1. underdense amorphous InGaZnO4 of density 4.75 g/cm³, interstitial H (charge 0; as H on metal; nearest metals Zn at 1.7 Å, In at 2.6 Å, In at 2.8 Å, In at 3.0 Å and Ga at 3.2 Å): LAK on r2SCAN geometries (remark: not checked against measurements; a learned potential made the glass; the structure isn't a minimum in HSE06; this form is never the stable one in HSE06) standard deviation of the whole ESR pattern from In, Ga and H hyperfine splittings 21.3 mT, standard deviation of the whole ESR pattern from In, Ga and H hyperfine splittings (without the nucleus that adds most) 11.7 mT, participation ratio of the spin (as a share of a cell of about 170 atoms) 0.034